Formula, Case, Method, Remark, Result
"clean, 2×1-reconstructed (001) face of silicon", "band of the bend of SiH bonded to three Si (2 modes per cell) at the reacting site after the step SiHCl3(g) → SiCl3* + H* (at the two atoms of one dimer (bare Si and bare Si)), 2.4 nm² supercell", PBEsol, "not checked against measurements; the product may have lower forms; rough, from few k-points", "IIR per cell (in-plane, x + y) 470 km/mol"
β-Si3N4(0001) with surface densities of 6.0 nm⁻² for NH2 and 6.0 nm⁻² for NH, "band of the antisymmetric N-H stretch of weakly hydrogen-bonded NH2 bonded to Si (2 modes per cell) at the reacting site after the step N-MoF5* + N2H4 → N-MoF4(NHNH2)* + HF (earlier: MoF6 binds at N-H and loses F as HF; one surface proton had also moved), 1.5 nm² supercell", PBEsol, "not checked against measurements; the product may have lower forms; rough, from few k-points", "IIR per cell (in-plane, x + y) 130 km/mol"
α-cristobalite SiO2(101) surface with 4.9 single silanol groups per nm², "band of the umbrella of CH3 bonded to C (one mode per cell) at the reacting site after the step O-H* + Si(nPr)Cl3 → O-Si(nPr)Cl2* + HCl, 1.6 nm² supercell", r²SCAN+rVV10, not checked against measurements; the product may have lower forms, out-of-plane IR intensity per cell 1.6 km/mol
"(NH2 + H)/AlN(10-10) at full coverage (one NH2 atop each surface Al, one H atop each surface N)", "band of the bend of NH bonded to Al and Hf (the higher in wavenumber of 2 such; one mode per cell) at the reacting site after the step N-H* + Hf(NEtMe)4 → N-Hf(NEtMe)3* + HNEtMe, 0.9 nm² supercell", PBEsol, "not checked against measurements; the product may have lower forms; rough, from few k-points", "IIR per cell (in-plane, x + y) 170 km/mol"
dimerized Ge(100)-(2×1) slab with one Ge–OH and one Ge–H bond per dimer (all Ge–OH on the same side of the row), "band of the Ge-H stretch of GeH bonded to three Ge (3 modes per cell) at the reacting site before the step O-H* + HfCl4 → O-HfCl3* + HCl, 1.3 nm² supercell", rev-vdW-DF2, not checked against measurements, out-of-plane IR intensity per cell 58 km/mol